sublimation 1/2 Al2(C6H14NO)2(tBu)4(s) → AlC14H32NO(g) (C6H14NO has SMILES CC(C)(C)NCC[O-]), molecular crystal, space group P21/c, 2 formula units per primitive cell, hypothetical packing copied from the Ga analogue by r2SCAN-D4//rev-vdW-DF2 (remark: the same calculation in rev-vdW-DF2 missed its lab check on differences between like compounds) → electronic energy change on sublimation (no vibrational terms) 105.2 kJ mol⁻¹, heat of sublimation at 298 K (approximated as static energy − 2RT) 100.3 kJ mol⁻¹
solid Ru(C7H9O2)3 (C7H9O2 has SMILES CC(=O)C1=C([O-])CCC1), molecular crystal, space group P21/c, 4 formula units per primitive cell, hypothetical packing copied from the Al analogue by PBE0-D4//rev-vdW-DF2 (remark: the same calculation in rev-vdW-DF2 missed its lab check on differences between like compounds) → electronic energy change on sublimation (no vibrational terms) 169.2 kJ mol⁻¹, heat of sublimation at 298 K (approximated as static energy − 2RT) 164.3 kJ mol⁻¹, D4 dispersion contribution to the static sublimation energy 180.7 kJ mol⁻¹